crystal & system & method & remark & result \\
\hline
C$_{2}$H$_{2}$ adsorbate on Al/Cu-terminated η2-CuAl(001) slab (axes b < c < a) & - & rev-vdW-DF2 & - & d(C_ads–Al_surf), shortest 2.00 Å; intramolecular C–H bond length of the adsorbed species 1.10 Å; C–C bond length in the adsorbate 1.35 Å \\
cyclo[C(CH$_{2}$)CHCCHCH] on the Al-terminated D0₂₃-ZrAl$_{3}$ (110) facet & - & rev-vdW-DF2 & - & d(C_ads–Al_surf), shortest 1.97 Å; d(C_ads–Zr_surf), shortest 2.60 Å; longest C-C bond length in the adsorbate 1.48 Å \\
C$_{2}$H$_{4}$_ad on the RhAl(110) facet terminated by both Al and Rh in the presence of 11.9 preadsorbed aluminum atoms per nm² & simulation cell of 1.01 nm² in the surface plane & rev-vdW-DF2 & - & d(C_ads–Al_surf), shortest 2.02 Å; intramolecular C–H bond length of the adsorbed species 1.10 Å; C–C bond length in the adsorbate 1.53 Å \\
CH$_{2}$C adsorbed on C-precovered (10.7 nm⁻²) Al-terminated Al$_{3}$Ti(110) & simulation cell of 1.4 nm² in the surface plane & rev-vdW-DF2 & the surface itself rearranges; the layer rearranges into a lower form than its reference; the layer has a lower arrangement that the search missed; may include a further rebuilding of the surface & d(C_ads–Al_surf), shortest 2.00 Å; d(C_ads–Ti_surf), shortest 2.10 Å; C–C bond length in the adsorbate 1.48 Å; length of the longest C-H bond within the adsorbed species 1.12 Å \\
CH$_{3}$CH(CH$_{2}$)CH$_{3}$ on θ-CuAl$_{2}$(101), Al/Cu termination & - & rev-vdW-DF2 & - & d(C_ads–Al_surf), shortest 2.01 Å; longest C-C bond length in the adsorbate 1.54 Å \\